First-principles data

AsCdMg5 (P4/mmm, tetragonal); r²SCAN+rVV10; solar absorption efficiency of a flat surface 34 %; Q_LSP (−ε′/ε″) at 800 nm 0.33
MgPd4In2Si (P4/mmm); r2SCAN; solar absorption efficiency of a flat surface 33 %; Q_LSP (−ε′/ε″) at 800 nm 1.14; 800 nm reflectivity 74 %; light transmittance τ_v of a layer of thickness 10 nm under daylight illumination 38 %; difference in %R between polarizations (λ = 800 nm) 24 points
full-Heusler Ga2LiRh; r2SCAN; solar absorption efficiency of a flat surface 31 %; Q_LSP (−ε′/ε″) at 633 nm 0.60; 633 nm reflectivity 50 %; light transmittance τ_v of a layer of thickness 10 nm under daylight illumination 46 %; difference in %R between polarizations (λ = 633 nm) 0 points; ratio of the second-largest to the largest principal plasma energy 1
cubic CZr2; r2SCAN; solar absorption efficiency of a flat surface 46 %; Q_LSP (−ε′/ε″) at 450 nm 0.00; 450 nm reflectivity 33 %; difference in %R between polarizations (λ = 450 nm) 0 points
BaGaSn (P3m1); r²SCAN+rVV10; solar absorption efficiency of a flat surface 57 %; Q_LSP (−ε′/ε″) at 633 nm 0.00; 633 nm reflectivity 49 %; light transmittance τ_v of a layer of thickness 10 nm under daylight illumination 35 %; difference in %R between polarizations (λ = 633 nm) 19 points
CaCdMg (Imma, orthorhombic); r2SCAN; solar absorption efficiency of a flat surface 23 %; Q_LSP (−ε′/ε″) at 633 nm 1.92; 633 nm reflectivity 80 %; light transmittance τ_v of a layer of thickness 10 nm under daylight illumination 46 %; difference in %R between polarizations (λ = 633 nm) 3 points; ratio of the second-largest to the largest principal plasma energy 0.92
BaGe2Pd2 (I4/mmm, tetragonal); r2SCAN; solar absorption efficiency of a flat surface 42 %; Q_LSP (−ε′/ε″) at 633 nm 0.55; 633 nm reflectivity 63 %; light transmittance τ_v of a layer of thickness 10 nm under daylight illumination 39 %; difference in %R between polarizations (λ = 633 nm) 11 points; imaginary part of the interband dielectric function averaged over 800–2500 nm 13.7
B2 AuMg (Pm-3m, cubic); r2SCAN; solar absorption efficiency of a flat surface 14 %; Q_LSP (−ε′/ε″) at 633 nm 2.26; 633 nm reflectivity 87 %; light transmittance τ_v of a layer of thickness 10 nm under daylight illumination 23 %; difference in %R between polarizations (λ = 633 nm) 0 points; ratio of the second-largest to the largest principal plasma energy 1